First-principles data

- CH<sub>3</sub> adsorbed on the Mo (111) facet: optB88-vdW//rev-vdW-DF2 (remark: the same calculation in rev-vdW-DF2 missed its lab check on binding energies) harmonic Gibbs free energy of adsorption at 10 Pa and 200 °C -1.18 eV, harmonic Gibbs free energy of adsorption at 10 Pa and 300 °C -0.94 eV, harmonic Gibbs free energy of adsorption at 10 Pa and 400 °C -0.70 eV
- SiBr3N(CH3)2 adsorbed on Si-terminated tetragonal MoSi2(112): r2SCAN+rVV10//rev-vdW-DF2 (remark: the same calculation in rev-vdW-DF2 missed its lab check on binding energies) harmonic Gibbs free energy of adsorption at 10 Pa and 200 °C 0.42 eV, harmonic Gibbs free energy of adsorption at 10 Pa and 300 °C 0.72 eV, harmonic Gibbs free energy of adsorption at 10 Pa and 400 °C 1.02 eV